Simulation summary

Within HISS, a 2D sheet of Sn4PtS9Se (space group Cm, monoclinic) (N = 2 layers) is found to have a theoretical band gap of 2.64 eV.
Within PBEsol, Nb4Mn6SiGe (space group P-3m1) is found to have a theoretical band gap of 0.00 eV.
Within HSE06, NiCu2 (10-10) (space group P-3m1, trigonal) (10.8 Å thin film) is found to have a theoretical band gap of 0.00 eV.
Mg3Ag2Ga9 (space group C2/m, monoclinic) was studied in HSE06, where its theoretical band gap equals 0.00 eV.
Within HSE06, HfTi2Se (space group Cmcm, orthorhombic) is found to have a theoretical band gap of 0.00 eV.
The (100) surface of ScTaO4 (space group Pmn21) (3.9 Å film) was studied in rMS-RPBEl, where its theoretical band gap equals 5.23 eV.
Y3GeTe2 (space group P-3m1, trigonal) was studied in PBEsol, where its theoretical band gap equals 0.00 eV.
PbCd3S4 (space group Cm, monoclinic) was studied in PBEsol, where its theoretical band gap equals 1.29 eV.